elementary step hfac* + CH$_{3}$OH* → H(hfac)* + CH$_{3}$O* over Rh(100), Hhfac: hexafluoroacetylacetone (enol), hfac: hexafluoroacetylacetonate | r2SCAN+rVV10//rev-vdW-DF2 (remark: the same calculation in rev-vdW-DF2 missed its lab check; a lower minimum lies just before the saddle; the top lies below the separated reactants or products) | activation barrier from reactants adsorbed at infinite separation -0.11 eV